rocksalt MgO/BeO (001) superlattice, alternating 3 and 1 cation planes, zero stress; HSE06 on r2SCAN+rVV10 geometries (remark: not checked against measurements); energy with respect to 0.75 rock-salt MgO + 0.25 wurtzite BeO: 295.0 meV per formula unit